Computed values

With HSE06, we obtain for a Lu-for-Hf substitution (LuHf) in hafnium oxide (space group Pca21) (charge +1, spin 1, about C1 symmetry, nucleus: Hf with 7 O at 2.02 to 2.18 Å, 3.13 Å from the atom with the most spin) (remark: a lower, rearranged state exists; the electron may be partly the host's own) an atomic spin population (Voronoi partitioning) of -0.025 electrons, a s-projected spin magnetization within the atom's PAW sphere of -0.001 electrons, a p-orbital spin population in the atom's PAW sphere of -0.001 electrons and a d-projected spin magnetization within the atom's PAW sphere of -0.024 electrons.